Simulation summary

With DD-RSH-CAM, we obtain for W substituting for Cd in zinc-blende cadmium sulfide a shortest W–S bond length, q = +1 of 2.38 Å and a distance of the W atom from the lattice site, charge +1 of 0.07 Å.